Simulation summary

monoclinic ordered Sn0.5Ge1.5SiN4 (Pm, monoclinic), (001) in-plane biaxial strain of -0.5% | GGA-PBE | longest distance from N to its first shell of neighbours: 2.025 Å | strain normal to the (001) plane: 0.301 %
monoclinic YSc4InN6 (yttrium scandium indium nitride) (Cm, monoclinic), (100) in-plane biaxial strain of +1% | r²SCAN | longest distance from N to its first shell of neighbours: 2.408 Å | strain normal to the (100) plane: -0.684 %
monoclinic Ta5NbN3 (tantalum niobium nitride) (Cm, monoclinic), (001) in-plane biaxial strain of -1% | r²SCAN | longest distance from N to its first shell of neighbours: 2.169 Å | strain normal to the (001) plane: 0.888 %
monoclinic HfZr2N3 (hafnium zirconium nitride) (Cm, monoclinic), -1.2% axial strain in the [001] direction | r²SCAN | longest distance from N to its first shell of neighbours: 2.312 Å | mean transverse strain: 0.357 %